First-principles data

compound  case  theory  remark  defect-induced band shift relative to the Fermi level in cation plane 7 [eV]  defect-induced band shift relative to the Fermi level in cation plane 8 [eV]
MFM capacitor at 0 V (ferroelectric: Pca21 HfO2 (001), both electrodes: Co-terminated CoSi2 (001))  8 cation planes thick, fluorite-type CoSi2 strained to fit the film, abrupt single-domain model, polarization counted from cubic fluorite, polarized from bottom to top, with one O moved from the film's outermost layer into the electrode at the bottom interface, one per 52 Å², neutral cell, planes counted from the interface that the polarization points away from  r2SCAN+rVV10  not checked against measurements; the electrode is strained by up to 5.6%  -0.02  0.00